Within DFT (LDA), LuMn2Sn2 in I4/mmm (remark: not the ground state) is found to have a magnetization M of 0.89 μB/atom.
Within hybrid DFT (HSE06), Co3Ir3TaW in Amm2 (under 5 GPa pressure) is found to have a magnetization M of 0.40 μB/atom.